First-principles data

* Br4CaCd [P2/m], two-dimensional (2D) nanosheet, 2 layers: PBE+D3(BJ) mean distance to the nearest neighbour 2.824 Å, height between the outermost atoms 9.556 Å, mean spacing of the layers 6.332 Å
* KSbO3 [R-3], (10-11) surface, 13.6 Å film: DFT (r2SCAN) mean distance to the nearest neighbour 2.092 Å, distance between the film's outermost nuclei 14.38 Å, shortest distance between two atoms 1.859 Å